| crystal | symmetry | case | functional | remark | result | experimental value |
|---|---|---|---|---|---|---|
| A15 Ta₃Au | - | Re replacing Ta, 1 of 24 replaced | MACE-MPA-0 (machine-learned potential) | - | substitution energy E_sub -0.09 eV | - |
| Y₄SeS₂ (11-20) | R-3m | 9.6-Å-thick slab | hybrid DFT (HSE06) | doubtful: it includes the strain energy of another functional's geometry | E_surf 1.07 J/m² | - |
| Rh2O3(II)-type iron(III) oxide | - | - | DFT-PBEsol | - | mean density of states in a window of roughly ±0.4 eV centred on EF 0.777 states/eV per atom; spin polarisation near the Fermi level -82.88 %; highest spin magnetic moment among all atomic sites 0.887 μB | Fe2O3 (α, corundum, R-3c): ordered moment = 5 μB (for Fe, approximate, neutron diffraction) |
| Ag4Zn5 | I4/mmm | - | PET-OMat-S (machine-learned potential) | - | bulk modulus B 85 GPa | - |
| alpha-boron (10-11) | R-3m | 4.0-Å-thick slab | hybrid DFT (HSE06) | - | electron affinity 4.93 eV | - |
| In₂Au₂Sn (010) | P2₁/m | 4.7-Å-thick slab | r2SCAN+SOC | - | mean density of states in a window of roughly ±0.2 eV centred on EF 0.658 states/eV per atom | - |
| Zr₂Nb₂C₃ | R-3m | neutral Zr vacancy, cell size N_atoms = 28 | r2SCAN+SOC | - | mean density of states in a window of roughly ±0.4 eV centred on EF 0.453 states/eV per atom | - |
| Hf₄Nb₂Al₃C₃ | C2/c | neutral C vacancy (site 2 of 2), 24-atom supercell, referenced to the pure elements | MACE-MPA-0 (machine-learned potential) | - | formation energy E_f 2.70 eV | - |
| MoSn₅ | I4/mcm | - | PET-OMat-S (machine-learned potential) | - | E_f 0.04 eV atom⁻¹ | - |
| magnesium metasilicate post-perovskite | Cmcm | Sn replacing Si, 1 of 12 replaced | hybrid DFT (HSE06) | - | calculated max. energy gap near EF 6.438 eV; calculated gap between the highest occupied and lowest unoccupied levels 6.438 eV | undoped MgSiO3 (enstatite, Pbca): band gap = 8.8 eV (300 K, normal-incidence specular reflectance) |
| BaZrSiO5 | C2/c | - | TM | - | calculated max. energy gap near EF 4.072 eV; calculated gap between the highest occupied and lowest unoccupied levels 4.072 eV | - |
| CaNb₂Pt₂ | Fmmm | - | DFT (r2SCAN) | - | elastic Debye temperature θD 193.1 K | - |
| ordered Si₂.₅Ge₁.₅C | Cm | - | DFT-PBEsol | - | E_f 0.23 eV atom⁻¹ | - |
| TaCu₂Al | P4mm | - | SevenNet-l3i5 (machine-learned potential) | - | C44 77.93 GPa; Poisson's ratio (Hill) 0.385; longitudinal wave velocity of the polycrystalline aggregate 4.529 km s⁻¹; speed of sound (shear waves, polycrystal) 1.958 km s⁻¹; elastic Debye temperature θD 270.2 K | - |
| VMnRuCo | F-43m | - | r2SCAN+rVV10 | - | mean density of states in a window of roughly ±0.2 eV centred on EF 0.323 states/eV per atom; mean Fermi velocity ⟨vF⟩ 2.892 10⁵ m/s; spin polarisation near the Fermi level 39.69 %; highest spin magnetic moment among all atomic sites 3.568 μB | - |
| InHBr (001) | C2/m | 13.4-Å-thick slab | HSE03 | - | calculated band-gap energy 2.75 eV | - |